Simulation summary

Formula, Case, Method, Remark, Energy difference ΔE with respect to the AbA BaC stacking order [meV per unit cell], Interlayer separation measured between the facing planes of atoms [Å], "out-of-plane potential difference (top minus bottom, in vacuum) [mV]"
bilayer of PtSSe (Se-Pt-S from the bottom) on H-MoTe2 midway between AbA BaC and AbA CbA stacking, "atomic planes listed from the bottom, A/B/C for anions, layers strained to share one in-plane unit cell", r2SCAN+rVV10, not checked against measurements, 25.44, 3.506, -835.4